Calculated properties

compound, space group, system, theory, remark, result
Ru2Ir2CuAl3(10-10) slab, "R-3m, No. 166", thickness t = 3.6 Å, HSE06 hybrid DFT, -, D(E) averaged from about 0.2 eV below to about 0.2 eV above EF 0.482 states/eV per atom
HgGaTeI, -, "Zn dopant on a Ga site in a sheet, sublattice concentration 1/9", r2SCAN+rVV10, doubtful, electron affinity (EA) 5.3 eV
Rh2Ga2Ge, "C2/m, No. 12", -, OFR2, -, D(E) averaged from about 0.4 eV below to about 0.4 eV above EF 0.506 states/eV per atom
RhTeBr, "C2/m, No. 12", "two-dimensional crystal, 1 layer thick", TASK, -, hole effective mass (harmonic mean over directions) 5.015 m_0
Zr2PtNi, "Pmn21, No. 31", -, optB86b-vdW, -, D(E) averaged from about 0.4 eV below to about 0.4 eV above EF 0.837 states/eV per atom
GaAl5N4P2, "P3m1, No. 156", -, DFT-LDA, -, calculated occupied-unoccupied gap 0.000 eV
UCoO4, "Imma, No. 74", "Cr dopant on a Co site, sublattice concentration 1/4", PBEsol+SOC, -, M_tot per cell 11.01 μ_B; largest single-site spin moment (m_max) 2.571 μ_B; highest atom-resolved orbital moment mL in absolute value 0.193 μ_B
MoNi6Al, "P4/mmm, No. 123", -, BEEF-vdW, -, D(E) averaged from about 0.4 eV below to about 0.4 eV above EF 0.819 states/eV per atom